Calculated properties

crystal & symmetry & system & method & result \\
\hline
MoW$_{2}$TaN$_{4}$ & P-3m1 & Nb on the Ta site, 1-in-4 replacement & rVV10 & density of states within about 0.4 eV of the Fermi energy 0.430 states/eV per atom \\
VMo$_{3}$S$_{7}$Se & Cm & neutral Se on the S site (site 3 of 7), 24-site supercell & r2SCAN+rVV10 & density of states within about 0.4 eV of the Fermi energy 0.240 states/eV per atom \\
TiMo & Pm-3m & - & GGA-PBEsol & density of states within about 0.4 eV of the Fermi energy 1.456 states/eV per atom \\
In2BiF & P4/nmm & - & PBE+D3(BJ) & density of states within about 0.4 eV of the Fermi energy 0.291 states/eV per atom \\
In$_{3}$Ag$_{12}$Au & Pmmm & Cd on the Ag site (site 5 of 5), x_Cd = 8.33% & LDA & density of states within about 0.4 eV of the Fermi energy 0.297 states/eV per atom \\
RuNiPtAl3 & C2/m & - & r²SCAN & density of states within about 0.4 eV of the Fermi energy 0.355 states/eV per atom; mixing energy relative to RuNi$_{2}$Al$_{3}$ and RuPt$_{2}$Al$_{3}$ in the Cmmm structure 7.280 meV atom⁻¹ \\
Al$_{12}$Mo & Im-3 & - & r²SCAN & density of states within about 0.4 eV of the Fermi energy 0.297 states/eV per atom \\
SnCdAu$_{3}$ & P3m1 & - & revPBE & density of states within about 0.4 eV of the Fermi energy 0.311 states/eV per atom \\